DFT results

* NaLiCa4Sb2O2 (P2/m): r2SCAN+rVV10 magnetic moment 0.00 Bohr magnetons per atom
* Ga2 Ge1 O5 (Pnma): r2SCAN modulus of rigidity (G) 64 GPa, Young's modulus E 167 GPa